Simulation summary

Formula  Theory  Ev(SrSnO3) - Ev(CdTe) [eV]  Ec(SrSnO3) - Ec(CdTe) [eV]
SrSnO3 (001)/CdTe (110) heterojunction  r²SCAN+rVV10 with HSE06 band edges  -2.51  -0.224